First-principles data

Task: estimate the r2SCAN meta-GGA result for Ca2MgRhO6 [R-3] (on the lattice of Sr2MgRhO6).
Answer: net magnetic moment 0.30 μB per atom